When an O atom (bonded to 3 In and 1 Zn; 3.27 Å from the defect) at interstitial H (charge -1; as a hydroxyl; nearest metals Zn at 2.5 Å, Zn at 2.6 Å, In at 2.7 Å, In at 2.8 Å and In at 2.9 Å) in non-crystalline In-Zn oxide of metal composition In:Zn = 2:1 is calculated with LAK on r2SCAN geometries (remark: such values missed their lab check; a learned potential made the glass; metals trap two of the electrons, and in HSE06 such forms are almost never as stable as charge +1; includes a lasting rearrangement of the glass; the sign means little, as η is near 1), the quadrupole coupling C_Q of ¹⁷O is -1.57 MHz. We ran DFT (r2SCAN) on an O atom (neighbours Ga at 1.86 Å (which has 3 O), Zn at 1.99 Å (4 O), In at 2.09 Å (5 O); 2.78 Å from the defect) at an O vacancy (charge 0; the missing O was bonded to 2 Ga and 1 Zn; nearest metals Ga at 1.3 Å, Ga at 1.5 Å, Zn at 3.1 Å, Ga at 3.9 Å and In at 3.9 Å) in low-density a-InGaZnO4 model with ρ = 5.24 g·cm⁻³ (remark: such values missed their lab check; a learned potential made the glass) and found that its quadrupole coupling C_Q of ¹⁷O is 5.61 MHz and its field-gradient asymmetry η is 0.28. When cubic SrTiO3 (Pm-3m) with a 12.5% Mo fraction on the Ti sublattice (2.1×10²¹ cm⁻³) (periodic array of neutral dopants, at the undoped r2SCAN lattice, no spin-orbit coupling) is calculated with DFT (r2SCAN) (remark: not checked against measurements; its carriers are neither clearly free nor bound), the shift on doping of the lowest level into which the valence band edge splits (majority spin) is -0.254 eV, the spectral weight of the lowest level into which the valence band edge splits (majority spin) is 23 %, the shift on doping of the second-lowest level into which the valence band edge splits (majority spin) is -0.084 eV and the spectral weight of the second-lowest level into which the valence band edge splits (majority spin) is 76 %. We ran HISS on the point defect Zn_Ti in rutile titanium dioxide (net spin 0 μB at charge 0 and 1 μB at charge -1, in a metastable form at charge -1) (remark: one charge is never the lowest (negative U); depends on the cell's size; this method missed its lab check) and found that its transition level above valence band (0/-1) is 3.34 eV and its transition level below conduction band (0/-1) is 0.81 eV. We ran HSE06 (relaxed in HSE06) + transition-state theory with r2SCAN prefactors on interstitial H in amorphous In2O3 (in cells of 150 atoms) (150-atom sample no. 2) (remark: a learned potential made the glass; the activation energy is too high, to judge by measurements on In-Ga-Zn oxides) and found that its activation energy of the defect's diffusivity (charge +1, 100 to 400 °C) is 1.41 eV and its log10 of the diffusivity's Arrhenius prefactor in cm²/s (charge +1, 100 to 400 °C) is -1.5. When SiHCl3(ads) → SiHCl2(ads) + Cl(ads) on Si-terminated CoSi2(111) at a Cp precoverage of 4.0 nm⁻² (1.49 nm² cell) is calculated with harmonic transition-state theory on optB88-vdW//rev-vdW-DF2 (remark: the same calculation in rev-vdW-DF2 missed its lab check on clean surfaces' barriers; the layer has a lower arrangement that the search missed; the barrier may be too low, as DFT didn't follow the whole path), the log10 of the forward rate constant in s⁻¹ (200 °C) is -6.5, the log10 of the forward rate constant in s⁻¹ (300 °C) is -3.1, the log10 of the forward rate constant in s⁻¹ (400 °C) is -0.7 and the log10 of the reaction probability per collision from the gas (300 °C, if the layer doesn't block it) is -14.2. When an unsupported (111) nanosheet comprising 5 cationic layers of c-HfO2 (Fm-3m) (with 1 HF taken up on each face per 44 Å² cell) is calculated with one-shot HSE06 on r2SCAN+rVV10 orbitals and geometries (remark: not checked against measurements), the energy of the crystal that it was cut from relative to the bulk monoclinic (P21/c) phase is 238.1 meV per cation. We ran optB88-vdW//rev-vdW-DF2 on the reaction Ru(cymene)(tmm)* → Ru(CH2C(CH)CH2)(cymene)* + H* on Ru(0001) precovered with 1.9 tmm per nm² (1.59 nm² cell, cymene: p-cymene, tmm: trimethylenemethane) (remark: the same calculation in rev-vdW-DF2 missed its lab check on clean surfaces' barriers; the barrier may be too low, as DFT didn't follow the whole path; any barrier to entering the layer is left out) and found that its energy of the transition state relative to the gas-phase reactant is -0.62 eV. We ran r2SCAN-D4/SMD//B3LYP-D4 on H3PO4 attack on a GeH(SiH3)2-OH cluster representing SiGe with Ge–O bond rupture in aqueous medium (3 further explicit waters, etchant at 1 mol/L, associative path) (remark: this method missed its lab check) and found that its Gibbs energy of the reactant complex relative to the separated reactants (25 °C) is 12.0 kJ/mol, its Gibbs energy of the first transition state relative to the separated reactants (Ge-O forms and H transfer, 25 °C) is 39.3 kJ/mol, its Gibbs energy of the intermediate relative to the separated reactants (adduct, 25 °C) is 14.5 kJ/mol and its Gibbs energy of the product complex relative to the separated reactants (25 °C) is -4.3 kJ/mol. When the reaction Si-O + H2S → Si-SH + H-O of one molecule with one Si-O bond in borophosphosilicate glass (Si28B6P4O75, B:P:Si = 3:2:14) (at one 1.61 Å bond picked as typical, with the attacked Si bonded to 4 O, and the leaving O to 2 Si at an angle of 150° to the bond) is calculated with transition-state theory on r2SCAN+rVV10 (remark: not checked against measurements; the glass is a bond-switching model; no tunnelling or back reaction), the log10 of the prefactor in s⁻¹ (including the zero-point term, 900 °C) is 11.1. We ran HSE06 ΔSCF on r2SCAN geometries on V_As-Ga_As in zincblende gallium arsenide (charge +1, atom: Ga with 3 Ga at 2.42 to 2.48 Å, part of the defect) (remark: such values missed their lab check, which had only other elements; one k-point can split like atoms by about 0.3 eV) and found that its core-level Ga 2p binding-energy shift (relative to the perfect crystal) is -0.34 eV. When Ta(NMe2)5 adsorbed on bare GaN(10-10) (coverage 0.55 per nm², intact) is calculated with RPBE-D3//r2SCAN+rVV10 (remark: not checked against measurements; at best metastable, as a reacted form is lower in r2SCAN+rVV10), the adsorption energy (negative if bound) is -1.90 eV. We ran hybrid DFT (HSE06) on the point defect Au_i in 4H-silicon carbide (4H polytype, charge 0, spin 1/2, about C1 symmetry, nucleus: Si with 4 C at 1.85 to 1.91 Å and 1 Si at 2.45 Å, 2.45 Å from the atom with the most spin) (remark: this charge is never the stable one; the isotropic part lacks core polarization) and found that its principal ²⁹Si hyperfine value (smallest in size) is -22.8 MHz, its principal ²⁹Si hyperfine value (middle in size) is -23.2 MHz and its principal ²⁹Si hyperfine value (largest in size) is -23.7 MHz. When the reaction Si-H + H2S → Si-SH + H2 of one molecule with one Si-H bond in hydrogenated amorphous silicon carbide (SiC:H) with 42% H (modelled as Si40C44H60) (at one 1.51 Å bond picked as typical, with the attacked Si bonded to 1 H and 3 C, and the leaving H to 1 Si) is calculated with PBE0-D3(BJ) on r2SCAN+rVV10 geometries (remark: the same calculation in r2SCAN+rVV10 missed its lab check on reaction energies; the glass is a bond-switching model), the reaction energy (from the free gas and the empty glass, with the by-product removed to the gas, negative if favourable) is 0.35 eV. We ran optB86b-vdW on r2SCAN geometries on vacancy-mediated Mo diffusion in cubic AlIr (Pm-3m) (on Al's site, paired with a vacancy of Al) (remark: the same calculation in r2SCAN missed its lab check) and found that its activation energy of diffusion at a fixed vacancy concentration is 3.14 eV. We ran r2SCAN+rVV10 on the reaction O-Zr(C5H5)(NMe2)2* + H2 → O-ZrH(C5H5)(NMe2)* + HNMe2 (co-reactant's ligand exchange; following O-H* + ZrCp(NMe2)3 → O-Zr(C5H5)(NMe2)2* + HNMe2; the grafted Zr is bonded to one O of the surface) on α-cristobalite SiO2(101) at a hydroxyl coverage of 4.9 nm⁻² (one OH per silanol Si) (1.63 nm² cell) (remark: this method missed its lab check on barriers; includes a rearrangement after desorption) and found that its overall barrier (largest rise from any state to a later one, desorption included) is 0.99 eV. When an O atom (bonded to C; accepting an H bond from O) of intact adsorbed CoCp(CO)2 on ZrO2(-111) (monoclinic, hydroxylated, bridging OH at 4.5 nm⁻²) (coverage 0.75 per nm²) is calculated with HSE06 ΔSCF on r2SCAN+rVV10 geometries (remark: not checked against measurements), the core-level O 1s binding-energy shift (relative to O bonded to C in gaseous CoCp(CO)2) is -0.44 eV. When an O atom (in C6H14AlO2; bonded to C and Al; accepting an H bond from O; one of 2 alike) of the adsorbed product of the step O-H* + Al(OiPr)3 → O-Al(OiPr)2* + iPrOH on hydroxylated α-Al2O3(0001) slab carrying 15.3 bridging OH groups per square nanometer of surface (coverage 0.73 per nm²) is calculated with PBEsol ΔSCF on r2SCAN+rVV10 geometries (remark: its lab check passed, but had no case like this; the product may have lower forms), the core-level O 1s binding energy (from the vacuum level of the adsorbate-free surface, calibrated to one measured line) is 534.93 eV and the core-level O 1s binding-energy shift (relative to the substrate's own line) is 0.59 eV. We ran LAK on r2SCAN geometries on a Ga atom (bonded to 4 O; 3.52 Å from the defect) at interstitial H (charge +1; as a hydroxyl; nearest metals Ga at 2.5 Å, Zn at 2.6 Å, In at 3.0 Å, Zn at 3.0 Å and Zn at 3.1 Å) in a-InGaZnO (In:Ga:Zn = 1:3:6) (remark: such values missed their lab check; a learned potential made the glass) and found that its quadrupole coupling C_Q of ⁷¹Ga is -13.8 MHz. We ran r2SCAN+rVV10 on a slab model of the orthorhombic Pca21 Hf0.5Zr0.5O2 (011) surface (free-standing, 8 cation layers) (polar axis c, Hf and Zr in alternate planes, at -3% biaxial strain, with 1 × (OH⁻ added on the positive face and H⁺ added on the negative face) per 35 Å² cell) (remark: not checked against measurements; it may have no barrier to the lower form; only metastable) and found that its surface energy (mean of both faces, relative to the equally strained crystal and free H2O at 0 K) is 1.4 J/m², its energy relative to the bulk monoclinic (P21/c) phase without strain and free H2O at 0 K is 489.3 meV per cation and its energy above the lowest structure found for this film is 14 meV per cation. When the gas-phase formation of TaBr4Cl and BBrCl2 from TaBr5 and BCl3 via ligand exchange is calculated with ωB97X-D3(BJ), the reaction entropy at 298 K and 1 bar is 17.3 J/(mol K) and the zero-point contribution to the reaction enthalpy is -0.2 kJ/mol. When Re on Ca's site in CaF2 (Fm-3m) is calculated with DD-RSH-CAM (remark: spin-orbit coupling matters here, and is left out; less sure for a partly filled d or f shell; the carriers may be the host's own; a charge may not be stable; the host's gap may be too wide), the transition level above valence band (+4/+3) is 3.22 eV and the transition level below conduction band (+4/+3) is 10.13 eV. When 0.781 at.% Be-substituted Si (Fd-3m, impurity density 3.9×10²⁰ cm⁻³) (periodic array of neutral dopants, at the undoped r2SCAN lattice) is calculated with DFT (r2SCAN), the mean linear lattice strain if the cell were freed is -0.089 % and the linear lattice strain per dopant density is -2.30 Å³. When the reaction O-H* + O-Sn(NMe2)3* → (O)2Sn(NMe2)2* + HNMe2 (later ligand exchange; following O-H* + Sn(NMe2)4 → O-Sn(NMe2)3* + HNMe2; the grafted Sn is bonded to one O and one OH of the surface) on hydroxyl-terminated β-Ga2O3(010), 5.8 terminal OH and 5.8 bridging OH per nm² (1.37 nm² cell) is calculated with r2SCAN+rVV10 (remark: this method missed its lab check on barriers; a higher saddle may lie on the way; the path ends above the lowest product, and the step's own rise may be far lower), the overall barrier (largest rise from any state to a later one, desorption included) is 1.66 eV. We ran HSE06 (relaxed in HSE06) on V_O defect in amorphous In-Nb oxide, In/Nb = 5/1 (Fermi level at the conduction band minimum, against ½O2) (remark: a learned potential made the glass; not checked against measurements; single trapped electrons weren't searched, and may be lower in hybrids) and found that its standard deviation over sites of the formation energy (charge +2) is 0.42 eV. When an O atom (neighbours Ga at 2.08 Å (which has 4 O), In at 2.09 Å (5 O), In at 2.14 Å (5 O), In at 2.50 Å (6 O); 2.47 Å from the defect) at an O vacancy (charge +2; the missing O was bonded to 1 In, 1 Ga and 1 Zn; nearest metals Ga at 2.2 Å, In at 2.5 Å, Zn at 2.6 Å, In at 3.1 Å and Ga at 3.5 Å) in a-InGaZnO (In:Ga:Zn = 3:2:1) is calculated with DFT (r2SCAN) (remark: not checked against measurements; a learned potential made the glass; without the cell's charged background, about 0.2 eV higher per unit of positive charge; with the core hole its sign may differ), the initial-state O 1s binding-energy shift (relative to its element's mean in the defect-free film) is 0.93 eV and the initial-state O 1s binding-energy shift (relative to the same atom without the defect) is 1.11 eV. We ran DFT (LDA) on Ruddlesden-Popper Ca5Zr4O13 (stress-free, space group Cmc21, the ideal Ruddlesden-Popper cell's axes a ≤ b) (remark: the same calculation in PBEsol on the r2SCAN+rVV10 structure missed its lab check) and found that its optical permittivity along a is 4.55, its optical permittivity along b is 4.55 and its optical permittivity along c is 4.44. We ran LAK with a full core hole on r2SCAN geometries on an O atom (of a hydroxyl; neighbours In at 2.15 Å (which has 5 O), In at 2.23 Å (5 O), In at 2.44 Å (6 O); H at 0.983 Å; 0.98 Å from the defect) at interstitial H (charge +1; as a hydroxyl; nearest metals In at 2.6 Å, In at 2.8 Å, In at 2.9 Å, In at 2.9 Å and In at 3.1 Å) in non-crystalline In-Zn oxide of metal composition In:Zn = 5:1 (remark: such values missed their lab check; a learned potential made the glass) and found that its shift of the onset of the O K-edge absorption (relative to the same atom without the defect) is 2.36 eV and its shift of the centroid of the O K-edge absorption (relative to the same atom without the defect) is 0.93 eV. When the reactant complex of the gas-phase silylation Cu(iPr-amd) + Si2Cl6 → Cu(SiCl3) + SiCl3N(C(CH3)(NCH(CH3)2))(CH(CH3)2) (singlet; iPr-amd: N,N'-diisopropylacetamidinate) is calculated with ωB97X-D3(BJ), the entropy at 298 K and 1 bar relative to the separated reactants is -206.1 J/(mol K), the Cu-Cl distance (shorter additional bond between the two reactants) is 2.25 Å, the Cu-Cl Mayer bond order (shorter additional bond between the two reactants) is 0.52, the Cu-Cl distance (longer additional bond between the two reactants) is 2.51 Å, the Cu-Cl Mayer bond order (longer additional bond between the two reactants) is 0.26 and the total Hirshfeld charge on the first reactant's atoms is 0.35 e. We ran DFT (r2SCAN) on a Ga atom (bonded to 4 O; to 5 O without the defect; 2.16 Å from the defect) at an O vacancy (charge +2; the missing O was bonded to 3 Ga; nearest metals Ga at 1.9 Å, Ga at 2.2 Å, Ga at 2.8 Å, Ga at 3.0 Å and Ga at 3.3 Å) in non-crystalline In-Ga oxide of metal composition In:Ga = 1:5 (remark: not checked against measurements; a learned potential made the glass; includes a lasting rearrangement of the glass; without the cell's charged background, about 0.2 eV higher per unit of positive charge; with the core hole its sign may differ) and found that its initial-state Ga 1s binding-energy shift (relative to its element's mean in the defect-free film) is -0.43 eV and its initial-state Ga 1s binding-energy shift (relative to the same atom without the defect) is -0.14 eV. When the H3O⁺-assisted cleavage of the Si–N bond of Si(NH2)3-NHSi(OH)3 (a Si3N4 model cluster) by HF in water (3 further explicit waters, etchant at 1 mol/L, its parts already together, associative path) is calculated with r2SCAN-D4/SMD//B3LYP-D4 (remark: this method missed its lab check; the change with temperature is unreliable; probably overstates the barrier, as another protonated group would leave first; ωB97M-V's Si-N barriers are far below those from measured etch rates), the log10 of the Eyring rate per bond in s⁻¹ (80 °C, 1 mol/L of preassociated etchant) is 6.1. When one Al atom on free-standing monolayer 1T-ZrS2 with two S vacancies, one in each face and as close as they can be is calculated with r2SCAN+rVV10 (remark: this method missed its lab check; the empty opening is metastable), the energy relative to an adatom on the pristine sheet (at its deepest site) is -0.35 eV and the energy relative to an adatom on the pristine sheet (at the transition state for passing through) is 0.50 eV.